stibnite Sb2S3 in Pnma, B on Sb's site, on the 4c site with 6 S neighbours at a mean 2.84 Å, with the pure elements as reservoirs; r2SCAN+rVV10 with HSE06 band edges (remark: not checked against measurements); defect formation energy at mid-gap 0.43 eV; q minimizing the formation energy E_f(q) at EF = Eg/2 above the VBM 0.00 e
non-crystalline HfO2 on top of a single MoS2 monolayer, Mo atom (bonded to 5 S at 2.36 to 2.39 Å; 2.4 Å from the defect's centre; 3.0 Å into the monolayer MoS2 from the other interface) at an S vacancy (charge 0; 1.5 Å into the monolayer MoS2 from the interface) in a stack; PBEsol ΔSCF on HSE06+D3(BJ) geometries (remark: atoms' shifts narrowly missed their lab check; one small model of the interface); Mo 3d BE shift vs. the same atom without the defect -0.15 eV; initial-state term of ΔEB(Mo 3d) relative to the same atom in the defect-free model -0.06 eV; final-state contribution to the Mo 3d core-level shift relative to the same atom without the defect -0.09 eV
adsorbate-free β-Si3N4(0001), C atom (bonded to H, 2 C and Hf) of intact adsorbed HfCp(NMe2)3, coverage 0.67 per nm²; r2SCAN on r2SCAN+rVV10 geometries (remark: the surface is metastable, as it has a lower form; partly dissociated, with a bond stretched by over 18%; at best metastable, as a reacted form is lower); Q_Bader of C (ground state) -0.31 e
Ga replacing Al near the interface between an Al2O3 overlayer and Al0.25Ga0.75N(0001), 0.9 Å into the amorphous Al2O3 from interface 2, the N face, (000-1), of Al0.25Ga0.75N against Al2O3, at a site bonded to 1 N + 3 O; r2SCAN (remark: one site in one model; one charge is only metastable; the glass itself may hold the carrier; the same calculation in HSE06 missed its lab check); (+1/0) charge transition level above the VBM of Al0.25Ga0.75N -0.88 eV
Al(CH2CHCH2)Cl2(ads) on Ni2Al3(10-11) with Al termination; rev-vdW-DF2; vibrational zero-point energy change accompanying adsorption -0.03 eV; net adsorbate charge (Bader partitioning of the electron density) -2.39 e; work-function difference between the surface with and without the adsorbate, one adsorbate per 1.21 nm² 0.27 eV; highest harmonic vibrational frequency of the adsorbate 2945 cm-1
gaseous Ir(hfac)(C2H4)2, name: bis(ethylene)(hexafluoroacetylacetonato)iridium; G0W0@ωB97X-D3(BJ)//ωB97X-D3(BJ) (remark: not checked against measurements); negative of the energy of occupied level 7 relative to vacuum, counted from the highest, degenerate levels grouped 11.4 eV; negative of the energy of occupied level 8 relative to vacuum, counted from the highest, degenerate levels grouped 12.1 eV; negative of the energy of occupied level 9 relative to vacuum, counted from the highest, degenerate levels grouped 12.6 eV; negative of the energy of occupied level 10 relative to vacuum, counted from the highest, degenerate levels grouped 12.7 eV; negative of the energy of occupied level 11 relative to vacuum, counted from the highest, degenerate levels grouped 13.4 eV; negative of the energy of occupied level 12 relative to vacuum, counted from the highest, degenerate levels grouped 14.4 eV
bilayer of α-In2Se3-type In2Te3 (fourfold side down) in AbBcA BaAcB stacking, sites lettered from the bottom, anions in capitals; LDA (remark: not checked against measurements; rough, as the gap is nearly or fully closed; a layer's own planes slip at some shifts, so it may keep its form only by symmetry); VBM energy with the top-side vacuum level set to zero -5.623 eV; E_CBM w.r.t. the vacuum above the top surface -5.569 eV
wurtzite AlN in P63mc, Sb on N's site, charge -1, spin 1/2, about Cs symmetry, nucleus: Sb with 4 Al at 2.36 to 2.41 Å, part of the defect, 2.41 Å from the atom with the most spin; HSE06; local spin population from Voronoi analysis 0.000 electrons